Task: estimate the ωB97M-V//r²SCAN+rVV10 result for the etch step (*Si)3SiH + Cl2(g) → (*Si)2SiHCl + *SiCl (Cl2 breaking the Si-Si back bond) on Si(111), with one H on each top Si atom (1.15 nm² cell) (remark: not checked against measurements).
Answer: energy of reaction at the most stable site found, referenced to the separated reactants -0.73 eV